First-principles data

Q: What does SevenNet-l3i5+D3(BJ) (machine-learned potential) give for BaPtAs2O8 in C2/m, monoclinic?
A: The polycrystalline shear modulus in the Voigt-Reuss-Hill approximation is 31.24 GPa, the VRH-averaged elastic modulus E is 79.63 GPa, the isotropic Poisson ratio (VRH) is 0.274, the polycrystalline P-wave velocity is 4.183 km/s, the transverse acoustic velocity vT in polycrystalline form is 2.333 km/s and the θD^el is 315.6 K.

Task: estimate the PET-OMat-S (machine-learned potential) result for In2PSb in I-42d, tetragonal.
Answer: polycrystalline shear modulus in the Voigt-Reuss-Hill approximation 24.53 GPa, VRH-averaged elastic modulus E 62.48 GPa, second-order elastic constant C11 68.31 GPa, second-order elastic constant C12 34.98 GPa, second-order elastic constant C13 35.49 GPa and second-order elastic constant C33 65.38 GPa

Task: estimate the PET-OMat-S+D3(BJ) (machine-learned potential) result for CsBeBr3 in Cmc2_1, orthorhombic (remark: doubtful: it relaxed to a cell whose proportions differ from the given one's by over 8%).
Answer: polycrystalline shear modulus in the Voigt-Reuss-Hill approximation 5.64 GPa, VRH-averaged elastic modulus E 14.32 GPa, isotropic Poisson ratio (VRH) 0.269, polycrystalline P-wave velocity 2.132 km/s, transverse acoustic velocity vT in polycrystalline form 1.199 km/s and θD^el 124.7 K

Q: What does HSE06+D3(BJ) give for AuN2Te in P-1, triclinic?
A: The polycrystalline shear modulus in the Voigt-Reuss-Hill approximation is 4.90 GPa, the VRH-averaged elastic modulus E is 12.79 GPa and the isotropic Poisson ratio (VRH) is 0.305.

Task: estimate the SevenNet-l3i5 (machine-learned potential) result for La2YRh3C6 in C2.
Answer: polycrystalline shear modulus in the Voigt-Reuss-Hill approximation 50.34 GPa, VRH-averaged elastic modulus E 134.1 GPa, highest Gamma-point phonon wavenumber of the calculated cell 1428 cm-1, ΔE_mix vs. Amm2 YRhC2 and Amm2 LaRhC2 6.467 meV/atom, isotropic Poisson ratio (VRH) 0.332 and polycrystalline P-wave velocity 5.324 km/s

Q: What does PET-OMAD-S (machine-learned potential) give for HgP2 in Pna21?
A: The polycrystalline shear modulus in the Voigt-Reuss-Hill approximation is 30.71 GPa, the VRH-averaged elastic modulus E is 79.05 GPa, the isotropic Poisson ratio (VRH) is 0.287, the polycrystalline P-wave velocity is 3.998 km/s, the transverse acoustic velocity vT in polycrystalline form is 2.185 km/s and the θD^el is 256.6 K.

Task: estimate the Stillinger-Weber (force field) result for Cd6ZnSe3Te4 in R3m.
Answer: polycrystalline shear modulus in the Voigt-Reuss-Hill approximation 24.21 GPa, VRH-averaged elastic modulus E 62.32 GPa, second-order elastic constant C11 82.69 GPa, second-order elastic constant C12 32.59 GPa, second-order elastic constant C13 30.17 GPa and second-order elastic constant C33 87.93 GPa

Task: estimate the PET-MAD-S 1.6 (machine-learned potential) result for Sr2ZnCuAs2 in P-6m2, hexagonal.
Answer: polycrystalline shear modulus in the Voigt-Reuss-Hill approximation 33.72 GPa, VRH-averaged elastic modulus E 83.06 GPa, second-order elastic constant C11 110.2 GPa, second-order elastic constant C12 33.65 GPa, second-order elastic constant C13 29.16 GPa and second-order elastic constant C33 71.01 GPa

Task: estimate the PET-OMat-S (machine-learned potential) result for LiNiH3 in Pm-3m, cubic.
Answer: polycrystalline shear modulus in the Voigt-Reuss-Hill approximation 63.87 GPa, VRH-averaged elastic modulus E 156.5 GPa, second-order elastic constant C11 213.6 GPa, second-order elastic constant C12 35.32 GPa, second-order elastic constant C44 50.97 GPa and isotropic Poisson ratio (VRH) 0.225

Task: estimate the PET-OMat-S (machine-learned potential) result for Pt2Ag2Zn in I4/mmm, tetragonal.
Answer: polycrystalline shear modulus in the Voigt-Reuss-Hill approximation 46.62 GPa, VRH-averaged elastic modulus E 125.9 GPa, second-order elastic constant C11 223.1 GPa, second-order elastic constant C12 81.21 GPa, second-order elastic constant C13 120.5 GPa and second-order elastic constant C33 169.2 GPa

Task: estimate the PET-OMat-S+D3(BJ) (machine-learned potential) result for Sc2S2BrI in Pmm2, orthorhombic.
Answer: polycrystalline shear modulus in the Voigt-Reuss-Hill approximation 19.67 GPa, VRH-averaged elastic modulus E 46.90 GPa and isotropic Poisson ratio (VRH) 0.192

Task: estimate the PET-MAD-S 1.6 (machine-learned potential) result for ScGa5N6 in P3m1.
Answer: polycrystalline shear modulus in the Voigt-Reuss-Hill approximation 82.45 GPa, VRH-averaged elastic modulus E 214.0 GPa, second-order elastic constant C11 313.8 GPa, second-order elastic constant C12 117.1 GPa, second-order elastic constant C13 97.60 GPa and second-order elastic constant C33 336.4 GPa

Q: What does PET-OMat-S (machine-learned potential) give for MnAgGa in P6_3/mmc, hexagonal?
A: The polycrystalline shear modulus in the Voigt-Reuss-Hill approximation is 23.81 GPa, the VRH-averaged elastic modulus E is 65.32 GPa, the second-order elastic constant C11 is 135.6 GPa, the second-order elastic constant C12 is 103.6 GPa, the second-order elastic constant C13 is 41.50 GPa and the second-order elastic constant C33 is 131.3 GPa.

Task: estimate the MACE-MPA-0 (machine-learned potential) result for Co2IrSi3 in P4/mmm, tetragonal.
Answer: polycrystalline shear modulus in the Voigt-Reuss-Hill approximation 50.67 GPa, VRH-averaged elastic modulus E 143.2 GPa, second-order elastic constant C11 330.1 GPa, second-order elastic constant C12 226.3 GPa, second-order elastic constant C13 259.2 GPa and second-order elastic constant C33 322.2 GPa

Q: What does GGA-PBEsol give for LuNbO4 in F-43m?
A: The polycrystalline shear modulus in the Voigt-Reuss-Hill approximation is 10.74 GPa, the VRH-averaged elastic modulus E is 30.67 GPa, the second-order elastic constant C11 is 80.66 GPa, the second-order elastic constant C12 is 65.75 GPa and the second-order elastic constant C44 is 13.72 GPa.

Task: estimate the PET-OMat-S (machine-learned potential) result for Y4RuAg3 in P4/mmm, tetragonal.
Answer: polycrystalline shear modulus in the Voigt-Reuss-Hill approximation 29.47 GPa, VRH-averaged elastic modulus E 77.86 GPa, second-order elastic constant C11 112.0 GPa, second-order elastic constant C12 49.69 GPa, second-order elastic constant C13 57.94 GPa and second-order elastic constant C33 98.47 GPa

Task: estimate the PET-OMat-S (machine-learned potential) result for gallium(III) arsenate (GaAsO4) in I-4, tetragonal.
Answer: polycrystalline shear modulus in the Voigt-Reuss-Hill approximation 17.47 GPa, VRH-averaged elastic modulus E 42.32 GPa, second-order elastic constant C11 50.90 GPa, second-order elastic constant C12 -2.15 GPa, second-order elastic constant C13 21.00 GPa and second-order elastic constant C33 43.00 GPa

Task: estimate the PET-OMat-S (machine-learned potential) result for CaHfIrAl in F-43m.
Answer: polycrystalline shear modulus in the Voigt-Reuss-Hill approximation 45.81 GPa, VRH-averaged elastic modulus E 121.7 GPa, second-order elastic constant C11 173.7 GPa, second-order elastic constant C12 90.43 GPa, second-order elastic constant C44 48.81 GPa and isotropic Poisson ratio (VRH) 0.328

Task: estimate the PET-OMAD-S (machine-learned potential) result for Lu3SeS2 in P-3m1.
Answer: polycrystalline shear modulus in the Voigt-Reuss-Hill approximation 28.24 GPa, VRH-averaged elastic modulus E 76.15 GPa, second-order elastic constant C11 120.2 GPa, second-order elastic constant C12 54.83 GPa, second-order elastic constant C13 75.16 GPa and second-order elastic constant C33 102.1 GPa

Q: What does PET-OMat-S (machine-learned potential) give for CaPdPtGa2 in I-4m2, tetragonal?
A: The polycrystalline shear modulus in the Voigt-Reuss-Hill approximation is 23.15 GPa, the VRH-averaged elastic modulus E is 63.39 GPa, the second-order elastic constant C11 is 95.65 GPa, the second-order elastic constant C12 is 59.96 GPa, the second-order elastic constant C13 is 80.22 GPa and the second-order elastic constant C33 is 119.5 GPa.

Q: What does PET-OMat-S+D3(BJ) (machine-learned potential) give for In2Ga3AsBi4 in R3m?
A: The polycrystalline shear modulus in the Voigt-Reuss-Hill approximation is 17.17 GPa, the VRH-averaged elastic modulus E is 45.13 GPa, the second-order elastic constant C11 is 66.05 GPa, the second-order elastic constant C12 is 30.43 GPa, the second-order elastic constant C13 is 23.66 GPa and the second-order elastic constant C33 is 76.74 GPa.

Q: What does MACE-MPA-0 (machine-learned potential) give for AuGeP2 in I-42d, tetragonal?
A: The polycrystalline shear modulus in the Voigt-Reuss-Hill approximation is 18.34 GPa, the VRH-averaged elastic modulus E is 49.67 GPa, the second-order elastic constant C11 is 69.98 GPa, the second-order elastic constant C12 is 55.89 GPa, the second-order elastic constant C13 is 48.17 GPa and the second-order elastic constant C33 is 67.56 GPa.

Q: What does MACE-MPA-0 (machine-learned potential) give for LaRh2Pd4 in I4/mmm, tetragonal?
A: The polycrystalline shear modulus in the Voigt-Reuss-Hill approximation is 39.69 GPa, the VRH-averaged elastic modulus E is 107.2 GPa, the second-order elastic constant C11 is 150.0 GPa, the second-order elastic constant C12 is 114.9 GPa, the second-order elastic constant C13 is 81.06 GPa and the second-order elastic constant C33 is 228.9 GPa.

Task: estimate the SevenNet-l3i5+D3(BJ) (machine-learned potential) result for dicadmium stannate (Cd2SnO4) in C2/m, monoclinic.
Answer: polycrystalline shear modulus in the Voigt-Reuss-Hill approximation 26.85 GPa, VRH-averaged elastic modulus E 73.77 GPa, isotropic Poisson ratio (VRH) 0.374, polycrystalline P-wave velocity 4.321 km/s, transverse acoustic velocity vT in polycrystalline form 1.941 km/s and θD^el 273.3 K